| Crystal | Symmetry | Theory | Calculated energy band gap [eV] |
|---|---|---|---|
| orthorhombic Ca3Hf2O7 | Cmcm | G0W0 with spin-orbit coupling | 6.23 |
| cubic CeNiSb | F-43m | HSE06 | 0.62 |